Simulation summary

## YFe2Co2B in #35
DFT-r2SCAN results
states at the Fermi level per eV per atom of its element (Y 4d): 0.19
states at the Fermi level per eV per atom of its element (Fe 3d): 0.29
states at the Fermi level per eV per atom of its element (Co 3d): 0.63
states at the Fermi level per eV per atom of its element (B 2p): 0.11

## Zr2TiNi3PdAs4 in Pm
DFT-r2SCAN results
states at the Fermi level per eV per atom of its element (Zr 4d): 0.26
states at the Fermi level per eV per atom of its element (Ti 3d): 0.56
states at the Fermi level per eV per atom of its element (Ni 3d): 0.20
states at the Fermi level per eV per atom of its element (Pd 4d): 0.085
states at the Fermi level per eV per atom of its element (As 4s): 0.006
states at the Fermi level per eV per atom of its element (As 4p): 0.071

## YMg2Cu3 in #194
DFT-r2SCAN results
states at the Fermi level per eV per atom of its element (Y 4d): 1.24
states at the Fermi level per eV per atom of its element (Cu 3d): 0.077

## LaNi4P12 in Im-3
DFT-r2SCAN results
states at the Fermi level per eV per atom of its element (La 5d): 1.02
states at the Fermi level per eV per atom of its element (La 4f): 0.17
states at the Fermi level per eV per atom of its element (Ni 3d): 0.76
states at the Fermi level per eV per atom of its element (P 3p): 0.31

## YIn2Sn in #123
DFT-r2SCAN results
states at the Fermi level per eV per atom of its element (Y 4d): 0.49
states at the Fermi level per eV per atom of its element (In 5s): 0.092
states at the Fermi level per eV per atom of its element (In 5p): 0.30
states at the Fermi level per eV per atom of its element (Sn 5s): 0.085
states at the Fermi level per eV per atom of its element (Sn 5p): 0.27

## Ta3Nb2Pt in #123
DFT-r2SCAN results
states at the Fermi level per eV per atom of its element (Ta 5d): 0.72
states at the Fermi level per eV per atom of its element (Nb 4d): 0.71
states at the Fermi level per eV per atom of its element (Pt 5d): 0.34

## Mn2Ni9Ge in #123
DFT-r2SCAN results
states at the Fermi level per eV per atom of its element (Mn 3d): 0.19
states at the Fermi level per eV per atom of its element (Ni 3d): 0.51
states at the Fermi level per eV per atom of its element (Ge 4s): 0.043
states at the Fermi level per eV per atom of its element (Ge 4p): 0.22

## Sr2Zn3In in Fmmm
DFT-r2SCAN results
states at the Fermi level per eV per atom of its element (Sr 4d): 0.79
states at the Fermi level per eV per atom of its element (Zn 3d): 0.007
states at the Fermi level per eV per atom of its element (In 5s): 0.032
states at the Fermi level per eV per atom of its element (In 5p): 0.99

## La2MgIr4Ge3 in P-4m2
DFT-r2SCAN results
states at the Fermi level per eV per atom of its element (La 5d): 0.89
states at the Fermi level per eV per atom of its element (La 4f): 0.11
states at the Fermi level per eV per atom of its element (Ir 5d): 0.50
states at the Fermi level per eV per atom of its element (Ge 4s): 0.050
states at the Fermi level per eV per atom of its element (Ge 4p): 0.53

## Mg2NbPt9 in P4/mmm
DFT-r2SCAN results
states at the Fermi level per eV per atom of its element (Nb 4d): 0.47
states at the Fermi level per eV per atom of its element (Pt 5d): 0.79

## MgSc3Zr2N6 in #12
DFT-r2SCAN results
states at the Fermi level per eV per atom of its element (Sc 3d): 0.22
states at the Fermi level per eV per atom of its element (Zr 4d): 0.32
states at the Fermi level per eV per atom of its element (N 2p): 0.045

## Ag2AuIn in I4/mmm
DFT-r2SCAN results
states at the Fermi level per eV per atom of its element (Ag 4d): 0.044
states at the Fermi level per eV per atom of its element (Au 5d): 0.059
states at the Fermi level per eV per atom of its element (In 5s): 0.11
states at the Fermi level per eV per atom of its element (In 5p): 0.42

## WRh8 in I4/mmm
DFT-r2SCAN results
states at the Fermi level per eV per atom of its element (W 5d): 0.32
states at the Fermi level per eV per atom of its element (Rh 4d): 0.97

## TiCo4Zn in F-43m
DFT-r2SCAN results
states at the Fermi level per eV per atom of its element (Ti 3d): 0.77
states at the Fermi level per eV per atom of its element (Co 3d): 1.22
states at the Fermi level per eV per atom of its element (Zn 3d): 0.014

## FeCuGe in P4/nmm
DFT-r2SCAN results
states at the Fermi level per eV per atom of its element (Fe 3d): 0.69
states at the Fermi level per eV per atom of its element (Cu 3d): 0.16
states at the Fermi level per eV per atom of its element (Ge 4s): 0.053
states at the Fermi level per eV per atom of its element (Ge 4p): 0.44

## YCu2Al9 in #141
DFT-r2SCAN results
states at the Fermi level per eV per atom of its element (Y 4d): 0.91
states at the Fermi level per eV per atom of its element (Cu 3d): 0.12
states at the Fermi level per eV per atom of its element (Al 3p): 0.27

## ZrTi3Rh2 in #99
DFT-r2SCAN results
states at the Fermi level per eV per atom of its element (Zr 4d): 0.51
states at the Fermi level per eV per atom of its element (Ti 3d): 0.50
states at the Fermi level per eV per atom of its element (Rh 4d): 0.28

## La2SnSi2 in #127
DFT-r2SCAN results
states at the Fermi level per eV per atom of its element (La 5d): 0.54
states at the Fermi level per eV per atom of its element (La 4f): 0.12
states at the Fermi level per eV per atom of its element (Sn 5s): 0.077
states at the Fermi level per eV per atom of its element (Sn 5p): 0.39
states at the Fermi level per eV per atom of its element (Si 3p): 0.22

## Pa2Os3Si in #166
DFT-r2SCAN results
states at the Fermi level per eV per atom of its element (Pa 6d): 0.39
states at the Fermi level per eV per atom of its element (Pa 5f): 1.17
states at the Fermi level per eV per atom of its element (Os 5d): 0.67
states at the Fermi level per eV per atom of its element (Si 3p): 0.18

## La3Rh4Al2 in #12
DFT-r2SCAN results
states at the Fermi level per eV per atom of its element (La 5d): 0.61
states at the Fermi level per eV per atom of its element (La 4f): 0.060
states at the Fermi level per eV per atom of its element (Rh 4d): 0.29
states at the Fermi level per eV per atom of its element (Al 3p): 0.42

## Zn5Al7 in #25
DFT-r2SCAN results
states at the Fermi level per eV per atom of its element (Zn 3d): 0.014
states at the Fermi level per eV per atom of its element (Al 3p): 0.27

## ScTi2N in Cmmm
DFT-r2SCAN results
states at the Fermi level per eV per atom of its element (Sc 3d): 0.81
states at the Fermi level per eV per atom of its element (Ti 3d): 1.15
states at the Fermi level per eV per atom of its element (N 2p): 0.079

## La6Ir3Ag in #11
DFT-r2SCAN results
states at the Fermi level per eV per atom of its element (La 5d): 0.71
states at the Fermi level per eV per atom of its element (La 4f): 0.067
states at the Fermi level per eV per atom of its element (Ir 5d): 0.11
states at the Fermi level per eV per atom of its element (Ag 4d): 0.028

## Mg2RhAu6 in C2/m
DFT-r2SCAN results
states at the Fermi level per eV per atom of its element (Rh 4d): 0.87
states at the Fermi level per eV per atom of its element (Au 5d): 0.082